HSE06 predicts that Mg on Al's site in θ-Al2O3 (C2/m) (charge 0, spin 1/2, on the Al site with 6 O at a mean 1.93 Å, about C1 symmetry, nucleus: O with 2 Al at 1.72 to 1.73 Å and 1 Mg at 1.96 Å, 2.85 Å from the atom with the most spin) (remark: HSE06, which gave the structure, may spread the hole too far) has a ¹⁷O Fermi contact term of -5.39 MHz, a uniaxial hyperfine constant b of the oxygen-17 nucleus (A∥ = a + 2b) of -6.06 MHz, a ¹⁷O nuclear quadrupole coupling e²Qq/h of 3.00 MHz, an EFG asymmetry (V_xx − V_yy)/V_zz of 0.31, a Voronoi spin population of the atom of 0.033 electrons and a N_s↑ − N_s↓ in the atom's PAW sphere of 0.001 electrons. r²SCAN on HSE06 geometries predicts that the (Nb_Hf–N_O) defect complex in monoclinic hafnium oxide (P2₁/c, monoclinic) (charge +1, spin 1/2, on the O site with 3 Hf at a mean 2.08 Å, about C1 symmetry, nucleus: O with 3 Hf at 2.17 to 2.27 Å and 1 Nb at 2.20 Å, 2.85 Å from the atom with the most spin) (remark: this charge is never the stable one; in a test radical the isotropic part was over 25% off the all-electron value) has a ¹⁷O Fermi contact term of -8.71 MHz and a uniaxial hyperfine constant b of the oxygen-17 nucleus (A∥ = a + 2b) of -4.25 MHz.